compound	system	theory	remark	transition level above valence band of Si (-1/-2) [eV]
N on Si's site near the interface of nitrided SiO2 on Si(001)	2.6 Å into the Si from interface 1	r2SCAN	one site in one model; one charge is only metastable; includes a wider rearrangement of the stack; the same calculation in HSE06 missed its lab check	0.95